r²SCAN predicts that As3CaK2Ta (Pnma) has a shear modulus μ of 11 GPa and a modulus of elasticity of 28 GPa.